DFT results

| crystal | system | method | remark | result |
|---|---|---|---|---|
| adsorbate-free Ru (0001) facet | Br atom (in BrSi; bonded to Si) of reacted SiBr4 (split into BrSi (on Ru) and 3 × Br (on Ru)), 0.99 nm⁻² coverage | r²SCAN ΔSCF on r²SCAN+rVV10 geometries | its lab check passed, but had no case like this; other products may be lower | Br 3d5/2 binding energy (referenced to the Fermi level, calibrated to one measured line) 69.10 eV |
| adsorbate-free Cu (111) facet | Br atom (in Br3Si; bonded to Si) of reacted SiBr4 (split into Br3Si (on Cu) and Br (on Cu)), 1.14 nm⁻² coverage | r²SCAN ΔSCF on r²SCAN+rVV10 geometries | its lab check passed, but had no case like this; other products may be lower | Br 3d5/2 binding energy (referenced to the Fermi level, calibrated to one measured line) 69.15 eV |
| Si(100)-(2×1):Cl with Cl–Si–Si–Cl dimers | Br atom (bonded to Si of the surface) of reacted HfBr4 (split into Br3ClHf (with Cl from the slab, with no bond to the surface) and Br (on Si)), 0.85 nm⁻² coverage | PBEsol ΔSCF on r²SCAN+rVV10 geometries | its lab check passed, but had no case like this; other products may be lower | Br 3d5/2 core-level binding energy (CLBE, from the surface's pre-adsorption vacuum level, aligned to one measured peak) 74.59 eV |
| α-cristobalite SiO₂(101) with OSiMe3 and OH coverages of 2.4 and 2.4 nm⁻² | Br atom (bonded to Hf; accepting an H bond from O; one of 4 alike) of intact adsorbed HfBr4, 0.61 nm⁻² coverage | r²SCAN ΔSCF on r²SCAN+rVV10 geometries | its lab check passed, but had no case like this; one of several forms of this termination | Br 3d5/2 core-level binding energy (CLBE, from the surface's pre-adsorption vacuum level, aligned to one measured peak) 74.31 eV |
| a-Si₃N₄ with 4.3 NH₂/nm² and 4.3 NH/nm² | Br atom (no bond to the surface; accepting 3 H bonds from N) of reacted HBr (split into Br (with no bond to the surface) and H (on N)), 0.86 nm⁻² coverage | r²SCAN ΔSCF on r²SCAN+rVV10 geometries | its lab check passed, but had no case like this; one small patch, and a learned potential made the glass; the surface is metastable, as it has a lower form; other products may be lower | Br 3d5/2 core-level binding energy (CLBE, from the surface's pre-adsorption vacuum level, aligned to one measured peak) 71.33 eV |
| bare TiN(100) | Br atom (bonded to Ti of the surface) of reacted HBr (split into Br (on Ti) and H (on Ti)), coverage 0.86 per nm² | RPBE ΔSCF on r²SCAN+rVV10 geometries | its lab check passed, but had no case like this; other products may be lower | Br 3d5/2 binding energy (referenced to the Fermi level, calibrated to one measured line) 68.46 eV |
| bare (010) surface of NiSi (space group Pnma, b < a and b < c) | Br atom (bonded to Si, and to Ni of the surface) of intact adsorbed SiBr4, 0.89 nm⁻² coverage | RPBE ΔSCF on r²SCAN+rVV10 geometries | its lab check passed, but had no case like this; the thin slab distorts; the surface is metastable, as it has a lower form; at best metastable, as a reacted form is lower | Br 3d5/2 binding energy (referenced to the Fermi level, calibrated to one measured line) 70.45 eV |
| ZrO₂(1̄11) (monoclinic, clean surface) | Br atom (bonded to Zr of the surface) of reacted HBr (split into Br (on Zr) and H (on O)), 0.75 nm⁻² coverage | PBEsol ΔSCF on r²SCAN+rVV10 geometries | its lab check passed, but had no case like this; other products may be lower | Br 3d5/2 core-level binding energy (CLBE, from the surface's pre-adsorption vacuum level, aligned to one measured peak) 73.64 eV |
| HfO₂/SiO₂ gate stack on Si(001) | added Br atom (bonded to 1 Si at 2.24 Å; 0.4 Å into the amorphous SiO2 from the Si/SiO2 interface at the channel's upper face) at a Si dangling bond (backed by two Si and one O) with added Br (charge 0; 0.2 Å into the Si from the Si/SiO2 interface at the channel's upper face) in a stack | PBEsol ΔSCF on HSE06 geometries | atoms' shifts narrowly missed their lab check; one small model of the interface | Br 3d5/2 peak position in binding energy (zero at the Si VBM, one-point experimental calibration) 69.03 eV |
| bare Ir(111) | Br atom (bonded to 2 Ir of the surface; one of 2 alike) of reacted SiBr4 (split into Br2Si (on Ir) and 2 × Br (on Ir)), coverage 0.98 per nm² | r²SCAN ΔSCF on r²SCAN+rVV10 geometries | its lab check passed, but had no case like this; other products may be lower | Br 3d5/2 binding energy (referenced to the Fermi level, calibrated to one measured line) 68.55 eV |
| Mo(110)-(2×1) with 0.5 ML of O in threefold hollow sites | Br atom (bonded to Hf, and to 2 Mo of the surface; one of 2 alike) of intact adsorbed HfBr4, 0.89 nm⁻² coverage | RPBE ΔSCF on r²SCAN+rVV10 geometries | its lab check passed, but had no case like this; partly dissociated, with a bond stretched by over 18% | Br 3d5/2 binding energy (referenced to the Fermi level, calibrated to one measured line) 69.03 eV |
| adsorbate-free Rh (111) facet | Br atom (bonded to 3 Rh of the surface; one of 3 alike) of reacted SiBr4 (split into BrSi (on Rh) and 3 × Br (on Rh)), 1.01 nm⁻² coverage | PBEsol ΔSCF on r²SCAN+rVV10 geometries | its lab check passed, but had no case like this; other products may be lower | Br 3d5/2 binding energy (referenced to the Fermi level, calibrated to one measured line) 69.13 eV |
| OH-terminated m-HfO₂(1̄11) (terminal OH: 2.3 nm⁻², bridging OH: 2.3 nm⁻²) | Br atom (bonded to Hf, and to Hf of the surface; one of 3 alike) of intact adsorbed HfBr4, 0.76 nm⁻² coverage | r²SCAN ΔSCF on r²SCAN+rVV10 geometries | its lab check passed, but had no case like this; at best metastable, as a reacted form is lower; a bond of the surface opens | Br 3d5/2 core-level binding energy (CLBE, from the surface's pre-adsorption vacuum level, aligned to one measured peak) 73.92 eV |
| non-crystalline Al₂O₃ carrying 7.2 fluorine atoms per nm² of surface | Br atom (bonded to H, and to Al of the surface; donating an H bond to F) of intact adsorbed HBr, 0.90 nm⁻² coverage | PBEsol ΔSCF on r²SCAN+rVV10 geometries | its lab check passed, but had no case like this; one small patch, and a learned potential made the glass; the surface is metastable, as it has a lower form; a bond of the surface opens | Br 3d5/2 core-level binding energy (CLBE, from the surface's pre-adsorption vacuum level, aligned to one measured peak) 76.99 eV |
| bare, unpassivated (110) RuAl | Br atom (bonded to Si, and to Ru of the surface; one of 2 alike) of intact adsorbed SiBr4, 1.00 nm⁻² coverage | RPBE ΔSCF on r²SCAN+rVV10 geometries | its lab check passed, but had no case like this; at best metastable, as a reacted form is lower | Br 3d5/2 binding energy (referenced to the Fermi level, calibrated to one measured line) 70.41 eV |